Calculated properties

Task: estimate the HSE06-D3(BJ)//r²SCAN+rVV10 result for the reaction O-H* + SiHMe(OEt)2 → O-SiHMe(OEt)* + EtOH (first ligand exchange) on SiO2(101) (α-cristobalite, 4.9 single silanols/nm²) (slab area 1.63 nm² per cell) (remark: not checked against measurements).
Answer: E_ads before reaction (negative = bound) -1.10 eV, ΔE from infinitely separated reactants to infinitely separated products -0.69 eV, energy of the separated products relative to the separated reactants for the best site identified -0.77 eV, ΔE (separated reactants → adsorbed products, before desorption) -1.12 eV and E_des of the gas-phase product 0.43 eV